DFT results

binary-encounter-Bethe (BEB) theory on Hartree-Fock orbitals with an ωB97M-V threshold run on gaseous BHEt2, name: diethylborane (remark: not checked against measurements) finished: electron-impact ionization rate coefficient (Maxwellian electrons, kT = 2 eV) = 1.9e-16 m³/s, electron-impact ionization rate coefficient (Maxwellian electrons, kT = 3 eV) = 1.9e-15 m³/s, electron-impact ionization rate coefficient (Maxwellian electrons, kT = 5 eV) = 1.5e-14 m³/s, electron-impact ionization rate coefficient (Maxwellian electrons, kT = 10 eV) = 8.6e-14 m³/s
DFT-r2SCAN run on S-for-Ni substitution at the (110) twin interface in MnP-type NiSi, on the most open Ni site of the GB, 1 solute/0.68 nm² (remark: not checked against measurements) finished: segregation energy from a substitutional site in bulk NiSi (negative if bound) = -0.39 eV
HISS + one-dimensional multiphonon theory with HSE06 coupling run on quartz (SiO2) [P3221], Fe on the Si site, μ_tot(q = 0) = 4 μB, μ_tot(q = -1) = 5 μB, q = -1 in a metastable atomic configuration (remark: from an extrapolated curve; other routes probably dominate; depends on where the coupling is taken; such values missed their lab check badly, and real capture can be far faster) finished: direct multiphonon capture cross-section at 300 K (hole capture at charge -1) = 1.4e-21 cm²
ωB97X-D3(BJ) run on gaseous HfS⁺, doublet, cation of: hafnium monosulfide finished: Hirshfeld charge on the Hf atom = 1.14 e, Hirshfeld charge on the S atom = -0.14 e, Hirshfeld spin population on the Hf atom = 0.99, Hirshfeld spin population on the S atom = 0.01
optB86b-vdW run on 3-layer stack of MoSi2N4 in AbBcBbA BaAcAaB AbBcBbA stacking, stacking order: bottom → top, anions: uppercase (remark: not checked against measurements) finished: spacing between the facing atomic planes of layers 1 and 2 (from the bottom) = 2.887 Å, spacing between the facing atomic planes of layers 2 and 3 (from the bottom) = 2.887 Å
RPBE//r2SCAN+rVV10 run on m-HfO2(001), clean surface, etch step PF3(g) → F (on 2 Hf) + PF2 (on 1 Hf and 1 O) (PF3 breaking its P-F bond), surface unit cell of 1.06 nm² (remark: not checked against measurements; the surface is metastable, as it has a lower form) finished: adsorption energy before reaction (negative if bound) = 0.15 eV, reaction energy (from the separated reactants to the product) = -1.89 eV
DFT-r2SCAN run on 4H-SiC, H in an interstitial position paired with a Si vacancy, 4H polytype, charge -2, C1 but nearly Cs symmetry, local vibrational mode: the highest of 3, mainly a stretch of C-H finished: isotope shift of the harmonic wavenumber (D in place of the defect's H) = -789.0 cm-1, harmonic H/D wavenumber ratio (D in place of the defect's H) = 1.363, isotope shift of the harmonic wavenumber (¹³C in place of ¹²C at a C 1.10 Å from the defect's H) = -8.3 cm-1
HSE06 on r2SCAN geometries run on amorphous indium-gallium oxide (3:1 In:Ga), O atom (bonded to 3 In and 1 Ga at 1.92 to 2.42 Å) (the lower in coupling of 2 such), melt-quench model no. 3, without defects (remark: such values missed their lab check; a learned potential made the glass) finished: quadrupole coupling C_Q of ¹⁷O = -2.58 MHz
harmonic transition-state theory on r2SCAN+rVV10//rev-vdW-DF2 run on reaction TiCpCl3* + SiCl3* → TiCpCl2* + SiCl4* on Si-terminated TiSi(210) (axes b < c < a) (remark: the same calculation in rev-vdW-DF2 missed its lab check on barriers) finished: log10 of the forward rate constant in s⁻¹ (200 °C, per site at unit coverages) = 1.1, log10 of the forward rate constant in s⁻¹ (300 °C, per site at unit coverages) = 3.1, log10 of the forward rate constant in s⁻¹ (400 °C, per site at unit coverages) = 4.5, log10 of the backward rate constant in s⁻¹ (300 °C, per site at unit coverages) = 12.2
DFT (LDA) run on Ca-Hf co-doped wurtzite Al0.75Sc0.25N with 8.33% Ca and 8.33% Hf on the cation sites, 0 GPa, Al28Sc12Hf4Ca4N48 quasirandom supercell, single configuration finished: static permittivity perpendicular to c (at fixed strain) = 10.25, static permittivity along c (at fixed strain) = 15.39
ωB97M-V//PBE0-D3(BJ) run on gas-phase reaction Y(OEt)3 + NH3 → Y(NH2)(OEt)2 + EtOH (remark: not checked against measurements) finished: reaction enthalpy at 298 K = 79.0 kJ/mol, Gibbs energy of reaction at 298 K and 1 bar = 74 kJ/mol, Gibbs energy of reaction at 500 K and 1 bar = 68 kJ/mol, Gibbs energy of reaction at 700 K and 1 bar = 61 kJ/mol
r2SCAN+rVV10 run on freestanding ZrO2 membrane with (011) faces and 6 cation layers, derived from the polar oIII polymorph (Pca2_1), polar along c, 1×2 lateral cell, O²⁻ excess on the positive face and equal deficit on the negative face, each 1 per 76 Å² (remark: not checked against measurements) finished: mean bond length of O bound to 2 cations (at the polarization's negative face) = 2.07 Å, mean Bader charge of O bound to 2 cations (at the polarization's negative face) = -1.34 e, mean bond length of O bound to 3 cations (at the polarization's negative face) = 2.16 Å, mean Bader charge of O bound to 3 cations (at the polarization's negative face) = -1.32 e
r2SCAN + T-matrix and Boltzmann transport run on zinc-blende GaP, S on the P site, [defect] = 1×10²⁰ cm⁻³, q = +1, ignoring scattering from mobile carriers (remark: this method missed its lab check on dopants that give free carriers; the defect's scattering is probably a little low) finished: lattice thermal conductivity at 300 K (with only the defect's force-constant change) = 81.1 W/(m K)
B2GP-PLYP-D3(BJ)//ωB97X-D3(BJ) run on polar dissociation of C4H2(g) to C2H⁺ + C2H⁻ by electron collision, parent molecule: butadiyne (remark: not checked against measurements) finished: thermochemical threshold energy at 0 K = 15.70 eV
PBE0-D3(BJ) on r2SCAN+rVV10 geometries run on organosilicate glass (SiCOH) with one methyl group to three Si (modelled as Si30C10O55H30), reaction Si-O + H2O → Si-OH + H-O of one molecule with one Si-O bond, at the bond with the lowest transition state found (remark: barely checked against measurements; the glass is a bond-switching model; probably about 0.2 eV too low, to judge by coupled cluster on molecules) finished: activation barrier (from the molecule's lowest state beside the bond) = 0.97 eV
transition-state theory on optB88-vdW//r2SCAN+rVV10 run on O-terminated TiN(111) with 1 ML O on the sites of the next N layer and H on 1/3 of the O atoms, reaction OH* + H2 → H* + H2O, 0.93 nm² slab cell, gas phase at 10 Pa (remark: r2SCAN+rVV10 missed its lab check on barriers) finished: log10 of the net rate per site in s⁻¹, ignoring competing reactions (150 °C) = -29.2, log10 of the net rate per site in s⁻¹, ignoring competing reactions (250 °C) = -23.1, log10 of the net rate per site in s⁻¹, ignoring competing reactions (350 °C) = -18.9, log10 of the net rate per site in s⁻¹, ignoring competing reactions (450 °C) = -15.9
optB88-vdW//rev-vdW-DF2 run on CH3NH2_ads → CH2NH2_ads + H_ads on silicon-terminated tetragonal WSi2(112) (remark: the same calculation in rev-vdW-DF2 missed its lab check) finished: activation barrier from the adsorbed reactant = 1.63 eV, energy of the transition state relative to the gas-phase reactant = 0.36 eV
transition-state theory with Eckart tunneling on PW6B95-D3(BJ)//ωB97X-D3(BJ) run on bimolecular gas-phase insertion step SiH2 + RhCl(PF3)2 → Rh(SiH2Cl)(PF3)2 (remark: the same calculation in ωB97M-V missed its lab check on rates; in ωB97M-V at 300 °C it's limited by collisions, so only an upper bound; overstated, as the saddle lies below the reactants; may be far slower at low pressure) finished: log10 of the rate constant in cm³ molecule⁻¹ s⁻¹ (100 °C, high-pressure limit) = -9.4, log10 of the rate constant in cm³ molecule⁻¹ s⁻¹ (200 °C, high-pressure limit) = -9.3, log10 of the rate constant in cm³ molecule⁻¹ s⁻¹ (300 °C, high-pressure limit) = -9.3, log10 of the rate constant in cm³ molecule⁻¹ s⁻¹ (400 °C, high-pressure limit) = -9.2
RPBE//r2SCAN+rVV10 run on originally adsorbate-free diamond(100) with rows of non-buckled dimers in 2×1 order, with 15.8 F nm⁻² added by adsorption, reaction HF(g) → F(surface) + 1/2 H2(g), surface unit cell of 1.01 nm² (remark: r2SCAN+rVV10 missed its lab check on metals; r2SCAN+rVV10's magnetism here may be an artefact) finished: mean reaction energy (from zero up to this coverage) = -0.54 eV
r2SCAN+rVV10 run on Hf0.25Zr0.75O2 in the polar orthorhombic Pca2_1 phase, 0 GPa, one Zr24Hf8O64 quasirandom supercell, lowest of the unconstrained ferroelectric switching paths found, 32 formula units finished: volume per cation site (at the transition state) = 33.77 Å³, calculated band gap (at the transition state) = 4.74 eV
DFT-HSE06 run on polar Pca2₁ ZrO2 containing Ca on 9.38% of cation sites together with compensating O-site vacancies on 4.69% of O sites, σ = 0, Zr29Ca3O61 SQS (one configuration), monodomain, direction 1 = longest axis, direction 3 = +P defined from the fluorite structure (remark: not checked against measurements; the polar phase is strongly distorted; uncertain, as one strain is very soft; functionals disagree widely) finished: piezoelectric constant d33 = 14.5 pm/V
DFT-r2SCAN run on wurtzite-type GaN with lanthanum substituted on 16.7% of the cation sites, 0 GPa, one Ga40La8N48 quasirandom supercell, lowest of the unconstrained ferroelectric switching paths found, 48 formula units (remark: not checked against measurements) finished: switching barrier = 58.8 meV per formula unit
rev-vdW-DF2//r2SCAN+rVV10 run on β-Si3N4(0001) with 6.0 OH and 6.0 NH per nm², Hf(NO3)4 adsorbed, 1.50 nm² cell (remark: not checked against measurements; includes a surface proton's move; the slab has a lower form) finished: molecular adsorption energy (negative if bound) = -1.48 eV
r2SCAN+rVV10 run on short-circuited WN(0001)/AlN(0001)/WN(0001) capacitor with a wurtzite film and W-terminated electrodes, NiAs-structure WN strained onto a film of 8 cation planes, atomically abrupt contacts, single-domain state, plane numbering follows the polarization direction (remark: not checked against measurements) finished: mean cation Bader charge in cation plane 1 = 2.39 e, mean cation Bader charge in cation plane 2 = 2.40 e, mean cation Bader charge in cation plane 3 = 2.40 e, mean cation Bader charge in cation plane 4 = 2.40 e, mean cation Bader charge in cation plane 5 = 2.40 e, mean cation Bader charge in cation plane 6 = 2.40 e